{"formula": "orthorhombic NiGe", "sg": "Pnma", "case": "-1.6% uniaxial strain along [100]", "xc": "DFT-PBEsol", "density of states within about 0.2 eV of the Fermi energy [states/eV per atom]": 0.301, "strain energy [meV/atom]": 1.994, "uniaxial stress (+ tensile, − compressive) [GPa]": -2.438}
{"formula": "InGaPAs", "sg": "R3m, no. 160", "case": "-0.5% biaxial strain in the (0001) plane", "xc": "PET-OMat-S (machine-learned potential)", "V/N [Å^3/atom]": 25.0}